Computed values

Formula  Symmetry  Method  Unscreened Drude ħω_p [eV]  Minimum Drude plasma frequency over polarization directions [eV]  Position of the lowest plasmon resonance [eV]  Localized surface plasmon resonance quality factor −ε1/ε2 at 633 nm  Fraction of incident sunlight absorbed by an opaque specimen [%]  Visible light transmission (VLT) through a 10 nm film [%]
YPd3In2  P-3m1  r²SCAN  5.04  4.06  12.03  0.76  36  47